Simulation summary

Compound	Case	Theory	Average C-Pt distance in the surface bonds [Å]	Average N-Pt distance in the surface bonds [Å]	Mean Q_Bader of a molecule's largest adsorbed fragment [e]	Shift in the slab cell's dipole moment on inhibitor coverage, relative to the uninhibited surface (positive end towards vacuum counted as positive) [e Å]
bare Pt(111)	full inhibitor layer of (dimethylamino)trimethylsilane (bound by SiMe3(NMe2) → SiC5H14N* + ½ H2), 1.67 nm² cell, 1.8 molecules per nm²	r2SCAN+rVV10	2.06	2.21	0.08	2.05